Computed values

compound; symmetry; case; functional; theoretical E_gap [eV]
MgMoN2; P63/mmc; -2% axial strain in the [0001] direction; HSE; 1.06